{"compound": "Be3Nb", "space_group": "R-3m", "system": "DFT-r2SCAN optimised crystal structure", "method": "r2SCAN", "Sharvin conductance per unit area through the (0001) plane [×10¹⁵ S/m²]": 0.336, "Sharvin conductance per unit area through the (10-10) plane [×10¹⁵ S/m²]": 0.417, "Sharvin conductance per unit area through the (11-20) plane [×10¹⁵ S/m²]": 0.413, "Sharvin conductance per unit area through the (10-11) plane [×10¹⁵ S/m²]": 0.415}
{"compound": "adsorbed TaBr2 + adsorbed H → adsorbed TaBr + adsorbed HBr on Al-terminated Al3Ta(110)", "method": "optB88-vdW//rev-vdW-DF2", "remark": "this method puts whole depositions too far uphill", "reaction energy at infinite separation of the adsorbed species [eV]": 1.83}
{"compound": "gaseous BH3(SMe2)", "system": "name: (dimethyl sulfide)trihydridoboron", "method": "binary-encounter-Bethe (BEB) theory on Hartree-Fock orbitals with an ωB97M-V threshold", "remark": "not checked against measurements", "electron collisional ionisation rate coefficient in a Maxwellian plasma with kT_e = 2 eV [m³/s]": 2.6e-16, "electron collisional ionisation rate coefficient in a Maxwellian plasma with kT_e = 3 eV [m³/s]": 2.3e-15, "electron collisional ionisation rate coefficient in a Maxwellian plasma with kT_e = 5 eV [m³/s]": 1.6e-14, "electron collisional ionisation rate coefficient in a Maxwellian plasma with kT_e = 10 eV [m³/s]": 8.5e-14}
{"compound": "heavily niobium-doped SnO2 (P42/mnm) with 2.08% tin-site substitution (5.7×10²⁰ cm⁻³)", "system": "neutral dopants in a periodic supercell, undoped r2SCAN lattice parameters, without SOC", "method": "LAK on r²SCAN geometries", "remark": "not checked against measurements; dopant states pin the Fermi level, so the carrier count is an estimate", "mean energy of the third-lowest Nb d level in the conduction band (above the valence band edge) [eV]": 3.84, "bottom of the third-lowest Nb d level in the conduction band (above the valence band edge) [eV]": 3.68, "top of the third-lowest Nb d level in the conduction band (above the valence band edge) [eV]": 3.92, "filling of the third-lowest Nb d level in the conduction band [%]": 0.0, "share on Nb of the third-lowest Nb d level in the conduction band [%]": 69}